a shorted capacitor of tetragonal (P4mm) KNbO3 (001) between Al(001) electrodes, 17 cation planes thick, ending in NbO2, fcc Al strained to fit the film, abrupt single-domain model / PBEsol with a finer k-mesh on r2SCAN+rVV10 geometries (remark: the same calculation in r2SCAN+rVV10 missed its lab check; sensitive to the k-mesh; carriers spilled into the film in r2SCAN+rVV10, so barriers and fields reflect a pinned band edge, not the interface; includes any change in the interface's bonding) / change in electron barrier height on polarisation reversal (pointing away from the electrode minus towards it) -0.02 eV
an isolated pair of neutral Tc and Sn atoms, lowest electronic state found, head-on collision, by centre-of-mass energy / scalar-relativistic LDA (remark: not checked against measurements) / minimum interatomic separation R_min in a collision at 1 eV 1.891 Å / minimum interatomic separation R_min in a collision at 3 eV 1.829 Å / minimum interatomic separation R_min in a collision at 10 eV 1.684 Å / minimum interatomic separation R_min in a collision at 30 eV 1.476 Å / minimum interatomic separation R_min in a collision at 100 eV 1.199 Å / minimum interatomic separation R_min in a collision at 300 eV 0.943 Å
argutite (germanium oxide), Y_Ge center, charge state -1 / HSE06 (partly with r2SCAN force constants) + T-matrix (remark: not checked against measurements; the defect's scattering is probably a little low; a weak resonance can come from the cell's size) / resonance frequency for phonon scattering 1.6 THz
a shorted capacitor of polar (Pca21) ZrO2 (001) between Pd(111) electrodes, 8 cation planes thick, fcc Pd strained to fit the film, abrupt single-domain model, polarization counted from cubic fluorite / r2SCAN+rVV10 (remark: not checked against measurements; the electrode is strained by up to 5.9%) / zero-field out-of-plane polarisation of the structure at the film centre, referenced to the cubic fluorite phase 60.9 μC cm⁻² / D-field in the middle of the film 61.8 μC cm⁻² / out-of-plane strain at the film center relative to bulk with the same in-plane lattice parameters -0.4 %
amorphous phase of In-Ga-Zn-O with 3:1:2 cation stoichiometry, 10 non-hydroxyl O atoms (those within 4 Å of the defect) at interstitial H (charge +1; as a hydroxyl; nearest metals Ga at 2.4 Å, In at 2.6 Å, In at 2.6 Å, Zn at 2.7 Å and In at 2.8 Å) / r2SCAN (remark: not checked against measurements; a learned potential made the glass; without the cell's charged background, about 0.2 eV higher per unit of positive charge) / initial-state contribution to the mean oxygen 1s binding-energy shift from the same atoms in the absence of the defect 0.16 eV
the gas-phase dissociation W(NtBu)(NMe2)2 → W(NMe2)2 + NtBu / B2GP-PLYP-D3(BJ)//ωB97X-D3(BJ) (remark: not checked against measurements; a ground state's spin is unsure) / D_0 6.21 eV
amorphous Ta2O5 with 4.7 OH per nm², reaction SiMe2(NMe2)2 → SiC6H18N2(H)* (in which the surface's O-H bond parts, with what it took from the surface in brackets; SiMe2(NMe2)2 = bis(dimethylamino)dimethylsilane), 1.27 nm² cell, gas at 10 Pa / transition-state theory on rev-vdW-DF2//r2SCAN+rVV10 (remark: this method missed its lab check on sticking probabilities; no saddle was found; one patch of a glass that a learned potential made; the product can fall back, so it assumes a further step that takes 1 s; the slab has a lower form) / log10 of the net turnover frequency in s⁻¹ at 150 °C, neglecting competing reactions 0.4 / log10 of the net turnover frequency in s⁻¹ at 250 °C, neglecting competing reactions -2.5 / log10 of the net turnover frequency in s⁻¹ at 350 °C, neglecting competing reactions -4.5 / log10 of the net turnover frequency in s⁻¹ at 450 °C, neglecting competing reactions -5.9
reaction Mo(N(CH3)2)3* → Mo(N(CH3)2)2* + N(CH3)2* on Mo(111) / r2SCAN+rVV10//rev-vdW-DF2 (remark: the same calculation in rev-vdW-DF2 missed its lab check) / activation energy (Ea) relative to the adsorbed reactant state 0.09 eV
a-InGaZnO4 (cooling rate 3 K/ps), O atom (bonded to 1 In and 2 Ga; 3.82 Å from the defect) at an O vacancy holding two H (charge +2; as one H on metal and a hydroxyl; the missing O was bonded to 2 In and 1 Zn; nearest metals In at 2.1 Å, Zn at 2.1 Å, In at 2.2 Å, Ga at 2.9 Å and Zn at 3.4 Å) / HSE06 on r2SCAN geometries (remark: such values missed their lab check; a learned potential made the glass) / oxygen-17 quadrupolar coupling C_Q 5.12 MHz
polar Pca2₁ phase of Hf0.5Zr0.5O2 with 18.8 cat.% Ti, zero external stress, single Hf13Zr13Ti6O64 SQS cell, concerted ferroelectric switching by O migration across the cation layers via Pbcm / LDA (remark: not checked against measurements) / polarization switching barrier 100.8 meV per formula unit / relative energy of the reversed state (initial state = 0, dopants not redistributed) -1.4 meV per formula unit / c-axis spontaneous polarization, half the polarization change on switching 67.6 μC cm⁻²
aqueous cleavage of the Si-Cl bond of Si(OSiH3)(OH)2-Cl (a cluster model of SiO2 with leftover Cl) by water (helped by HF), 3 added explicit waters, c(etchant) = 1 mol/L, along the associative path / LC-ωPBE-D3(BJ)/SMD//B3LYP-D4 (remark: this method missed its lab check; the change with temperature is unreliable) / log10 of the pseudo-first-order Eyring rate constant per bond in s⁻¹ at 80 °C and 1 mol/L etchant 3.7
amorphous ZrO2 film with Pt(111) top and bottom electrodes / LAK (remark: one small model of the interface; run without spin) / number of electrons gained by the electrode per unit interface area from Bader analysis 0.58 per nm²
bare Ru(0001) surface, O atom (in C4CrO4; bonded to C; one of 2 alike) of reacted Cr(CO)6 (split into C4CrO4 (on Ru) and 2 × CO (on Ru)), surface coverage 0.99 nm⁻² / r2SCAN+rVV10 (remark: other products may be lower) / bond distance R(O–C) 1.14 Å / height z (z = 0 at the top heavy atom of the adsorbate-free surface) 4.4 Å
aqueous cleavage of the Si-F bond of Si(OSiH3)2(OH)-F (a cluster model of fluorinated SiO2) by OH⁻, 3 extra explicit H2O, [etchant] = 1 M, associative alternative to the lowest pathway found / DLPNO-CCSD(T)/CBS//B3LYP-D4 plus ωB97M-V/SMD solvation (remark: this method missed its lab check) / free energy of activation ΔG_act (25 °C, max. rise from reactants or any prior minimum) 76.5 kJ mol⁻¹
single Rh atom on free-standing graphene with a single C vacancy (biaxial tension, 6%) / rev-vdW-DF2 on r2SCAN+rVV10 geometries (remark: not checked against measurements; leaving the opening costs more) / energy barrier for passing through the monolayer from the landing site 1.39 eV
V_O–H complex near the a-SiO2/a-InGaZnO4 interface, model 2, 1.8 Å deep in a-SiO2, measured from interface 2 / r2SCAN (remark: one site in one model; the passivant doesn't stay bonded at the defect; its depth differs with its charge; not checked against measurements) / binding energy Eb referenced to an isolated H atom, positive for a bound state, for the Fermi level at the valence band maximum of amorphous InGaZnO4 3.85 eV / Eb(H) at EF = midgap of a-InGaZnO4 (vs. free H atom, Eb > 0 means bound) 3.10 eV